First-principles data

1. gallium monophosphide [#216], thallium on a gallium site at a coherent twin boundary (CTB) on (111), rotation twin, charge state 0, relative to the same site in the bulk: r2SCAN (VASP) (remark: not checked against measurements) segregation energy E_seg (negative if favourable) in locally hexagonal stacking, 1.2 Å from the fault centre on the anion-face side -0.037 eV, E_site at d = 2.0 Å from the fault center (cation-face side, cubic layer) -0.005 eV, E_site (cubic stacking, 4.3 Å from the fault midplane toward the anion face) 0.005 eV, E_site at d = 5.1 Å from the fault center (cation-face side, cubic layer) 0.001 eV, E_site (cubic stacking, 7.5 Å from the fault midplane toward the anion face) 0.000 eV
2. In2O3 (Ia-3) with Ti on 3.12% of the In sites (9.5×10²⁰ cm⁻³), periodic array of neutral dopants, site beside 6 O, at the undoped r2SCAN lattice, site symmetry 2, no spin-orbit coupling: TASK on r2SCAN geometries (remark: not checked against measurements; another form is close in energy, and other methods may prefer it) number of conduction-band electrons per donor 1
3. columbium [#229], tungsten on the niobium sublattice at the γ_us configuration for (110) slip by 1/2[1-11]: r2SCAN (remark: not checked against measurements) E_seg at the site nearest the fault plane, negative for binding 0.226 eV, minimum segregation energy among sites near the fault, negative if attractive -0.011 eV, change in fault energy per 1% of sites, estimated for a dilute random solid solution 10.2 mJ/m²
4. TiN(001)/a-Al2O3/TiN(001) stack with 5.2 extra O atoms per nm², O atom (bonded to 3 Al at 1.77 to 1.90 Å; 2.4 Å from the defect's centre; 4.1 Å into the amorphous Al2O3 from the electrode's outer plane) at an O vacancy (3.8 Å into the amorphous Al2O3 from the electrode's outer plane) in a stack: PBEsol ΔSCF on r2SCAN geometries (remark: atoms' shifts narrowly missed their lab check; one small model of the interface; the stack has a lower, rebuilt form; the oxide's binding energies are probably too high) BE(O 1s) from the Fermi level after calibration against a single measured line 531.66 eV